* O8 P1 V1 Y2 in #119, Sb$_{\mathrm{P}}$, site fraction 1/4: r²SCAN lattice constant a 7.064 Å, lattice constant c 6.244 Å, mean distance from the doped site to its 4 nearest neighbours 1.861 Å, change in volume per atom 2.455 %
* Ga1 Pt1 V1 in #63, neutral Va$_{\mathrm{Pt}}$, 24 atoms per supercell: r²SCAN mean outward shift of the defect site's first shell of neighbours -0.040 Å, largest shift of a host atom 0.208 Å
* SnS2 in R-3m, B substituting for Sn (site 1 of 2), 1 in 12: rVV10 theoretical widest gap near the Fermi level 0.210 eV, theoretical gap between filled and empty levels 0.210 eV [experiment: SnS2 (P-3m1): band gap 2.22 eV (single crystal, n-type, grown by chlorine vapor transport)]
* Al3 Nb2 Ru6 Ti1 in #71: GGA-PBEsol energy of formation -0.68 eV per atom
* ZrGe3S2Se6 in P1: r2SCAN+D3(BJ) (remark: doubtful: it includes the strain energy of another functional's geometry) energy of formation -0.50 eV per atom
* As1 P1 Sb2 Zn2 in #9: r²SCAN mean distance from Sb to its 4 nearest neighbours 2.618 Å, mean distance from As to its 4 nearest neighbours 2.411 Å
* monoclinic zinc tungstate, Na$_{\mathrm{W}}$, site fraction 1/4: r²SCAN net spin moment of the cell 5 μB, largest spin moment on one atom 0.826 μB
* NbRu3Co2Al4 in P4mm, (110) surface, 6.4 Å film: HSE (remark: doubtful: it includes the strain energy of another functional's geometry) surface energy 2.36 J/m²
* K2NiF4-type calcium orthogermanate in #139: PBE0 theoretical band gap 5.83 eV
* Ca3 La1 O12 Ti4 in #6, S$_{\mathrm{O}}$ (site 4 of 8), site fraction 1/24: r2SCAN+D3(BJ)-ATM density of states within about 0.4 eV of the Fermi level 0.230 states/eV per atom
* Fe1 Ta3 Zr2 in #166: r²SCAN density of states within about 0.4 eV of the Fermi level 0.774 states/eV per atom
* In6 N1 P1 Sb4 in #25: r²SCAN lattice constant a 4.366 Å, lattice constant b 13.24 Å, lattice constant c 6.114 Å
* Al1 Hf1 Pt1 in #189, Pd$_{\mathrm{Pt}}$ (next to 3 Al and 6 Hf), site fraction 1/9: MACE-MPA-0 (machine-learned potential) substitution energy 0.97 eV
* Cd1 Cl6 V2 in #12: rVV10 (remark: not the ground state; doubtful) hole mass (harmonic mean over directions) 5.305 m_e
* Al2 C2 Cr3 W1 in #156: PBEsol+DMFT largest lasting moment of a d shell in the paramagnet 0.496 μB, largest instantaneous moment of a d shell 1.989 μB, mass enhancement of the quasiparticles 1.346
* Al5 Ti4 in #139, neutral v$_{\mathrm{Al}}$ (next to 6 Al and 6 Ti), supercell of 27 atoms, under aluminum-rich conditions: HSE (remark: doubtful: it includes the strain energy of another functional's geometry) defect formation energy 2.17 eV
* CdNiC2O6 in R-3, Pt substituting for Ni, 1 in 7: r²SCAN net spin moment of the cell 12 μB, largest spin moment on one atom 1.713 μB
* InAl4AsSb3P in Cm: r2SCAN+D3(BJ) hole mass (harmonic mean over directions) 0.298 m_e
* Ag1 Sb1 Se3 in #12: GGA-PBEsol elastic Debye temperature 146.9 K
* Be1 Ti1 in #221, neutral v$_{\mathrm{Ti}}$, 64 atoms per supercell: HSE theoretical gap between filled and empty levels 0.000 eV
* Mo5 V4 in #12: MACE-MPA-0 (machine-learned potential) (remark: without LO-TO splitting) top optical phonon 275 cm⁻¹
* orthorhombic copper germanate in #51, Pt$_{\mathrm{Ge}}$, site fraction 1/8: rev-vdW-DF2+U (remark: not the ground state) net spin moment of the cell 8 μB, largest spin moment on one atom 0.688 μB
* trirutile-type MgBi$_{2}$O$_{6}$, Sb$_{\mathrm{Bi}}$, with 25% antimony: vdW-DF-C09 (remark: doubtful) theoretical widest gap near the Fermi level 1.097 eV [experiment: undoped MgBi2O6 (trirutile, P42/mnm): band gap 1.61 eV]
* As1 Ga2 In1 N2 in #44, (100)-oriented surface, film 6.9 angstroms in thickness: MS-B86bl work function 4.21 eV
* Ga1 In8 Pt3 in #221, (111)-oriented surface, film 11.1 angstroms in thickness: HSE (remark: doubtful) density of states within about 0.2 eV of the Fermi level 0.366 states/eV per atom
* YV2Al4 in I4/mmm, (101) surface, 8.2 Å film: GGA-PBEsol work function 4.54 eV
* magnesium metavanadate in #15, (001)-oriented surface, film 10.8 angstroms in thickness: HSE theoretical band gap 4.49 eV
* Hf8Ni4AsP3 in Cm: MACE-MPA-0 (machine-learned potential) shear modulus (Hill average) 77.19 GPa, Young's modulus (Hill average) 198.3 GPa, highest zone-centre vibration of the computed cell 322.7 cm⁻¹, energy of mixing from Hf2NiP and Hf2NiAs in the P21/m structure 2.131 meV/atom, Poisson's ratio (Hill average) 0.284, longitudinal speed of sound in a polycrystal 4.699 km/s
* Ba1 Rh3 Zn2 in #191: GGA-PBEsol density of states within about 0.4 eV of the Fermi level 1.092 states/eV per atom, shear modulus (Hill average) 51.00 GPa, Young's modulus (Hill average) 134.6 GPa, elastic constant C11 177.9 GPa, elastic constant C12 93.70 GPa, elastic constant C13 89.79 GPa
* Cu1 Sc3 Si2 Zn3 in #157, neutral v$_{\mathrm{Sc}}$, pure-element reservoirs, 27-atom supercell: HSE (remark: doubtful: it includes the strain energy of another functional's geometry) defect formation energy 3.60 eV
* Ge3 La2 Rh4 Sc1 in #21, Zn$_{\mathrm{Ge}}$ (5-fold site), site fraction 1/9: r2SCAN+SOC density of states within about 0.4 eV of the Fermi level 0.580 states/eV per atom
* Pd3 Se1 in #63, N$_{\mathrm{Se}}$, site fraction 1/8: HSE density of states within about 0.4 eV of the Fermi level 0.334 states/eV per atom